First-principles data

| compound | symmetry | case | theory | remark | result |
|---|---|---|---|---|---|
| 4H-SiC | - | native Si interstitial, 4H polytype, charge 0, Cs symmetry, local vibrational mode: the 2nd highest of 4 found about its light atoms, mainly a stretch of Si-Si, in a phonon gap | HSE06 at r2SCAN's lattice | its lab check passed, but had no case like this; further local modes may be missing | harmonic wavenumber 717 cm-1 |
| the reactant complex of the gas-phase abstraction Ir(EtCp)(chd) + H → Ir(cyclo[C(CHCH3)CHCHCHCH])(chd) + H2 | - | doublet; chd: 1,3-cyclohexadiene | ωB97M-V//ωB97X-D3(BJ) | not checked against measurements | enthalpy at 298 K relative to the separated reactants 0.9 kJ/mol |
| aqueous cleavage of the Si-N bond of Si(NH2)-NH at a corner of the cage Si4(NH)6, whose other corners bear H (a cluster model of silicon nitride) by acid hydrolysis with H3O⁺ | - | 3 further explicit waters, etchant at 1 mol/L, associative path | ωB97M-V/C-PCM//B3LYP-D4 | this method missed its lab check | Gibbs energy of the reactant complex relative to the separated reactants (25 °C) -19.9 kJ/mol; Gibbs energy of the first transition state relative to the separated reactants (Si-O forms, 25 °C) -7.3 kJ/mol; Gibbs energy of the intermediate relative to the separated reactants (adduct, 25 °C) -18.9 kJ/mol; Gibbs energy of the second transition state relative to the separated reactants (Si-N breaks, 25 °C) -16.3 kJ/mol; Gibbs energy of the product complex relative to the separated reactants (25 °C) -151.0 kJ/mol |
| dissociative electron attachment to gas-phase SnCl$_2$I yielding SnCl$_2$⁻ + I | - | - | PBE0-D3(BJ)//ωB97X-D3(BJ) | not checked against measurements | thermochemical threshold energy at 0 K -0.71 eV |
| aqueous-phase reaction between SiHF$_2$(SiH$_3$) and H$_2$O$_2$ forming SiHF$_2$(OSiH$_3$) and H$_2$O | - | undissociated molecules at 1 mol/L in pure water, no explicit solvent | ωB97M-V/SMD//B3LYP-D4 | checked against only a few measurements | Gibbs energy of reaction at 25 °C -552.1 kJ/mol; electronic energy of reaction -567.7 kJ/mol |
| quartz (SiO$_2$) | P3$_2$21 | Sn on the Si site adjacent to an O-site vacancy, charge -1, spin 1/2, about C1 symmetry, nucleus: O with 2 Si at 1.61 to 1.62 Å, 3.35 Å from the atom with the most spin | HSE06 | - | principal ¹⁷O hyperfine value (smallest in size) -14.0 MHz; principal ¹⁷O hyperfine value (middle in size) -14.1 MHz; principal ¹⁷O hyperfine value (largest in size) -18.2 MHz; core-polarization part of the isotropic ¹⁷O hyperfine coupling 0.70 MHz |
| water attack on cluster-modeled SiO$_2$ (Si(OSiH$_3$)F$_2$-OSiH$_3$) with Si-O bond rupture in aqueous solution | - | 3 further explicit waters, in pure water, associative path | ωB97M-V/C-PCM//B3LYP-D4 | this method missed its lab check; the change with temperature is unreliable | log10 of the Eyring rate per bond in s⁻¹ (80 °C, in pure water) 4.1; log10 of the Eyring rate per bond in s⁻¹ (160 °C, in pure water) 3.9 |
| gas-phase reaction VO(OiPr)3 → V(OiPr)3 + O | - | - | a collision-limit estimate on ωB97M(2)//PBE0-D3(BJ) | not checked against measurements; the functionals disagree widely | log10 of an upper bound on the high-pressure rate constant in s⁻¹ (200 °C) -53.9; log10 of an upper bound on the high-pressure rate constant in s⁻¹ (300 °C) -41.0; log10 of an upper bound on the high-pressure rate constant in s⁻¹ (400 °C) -32.0 |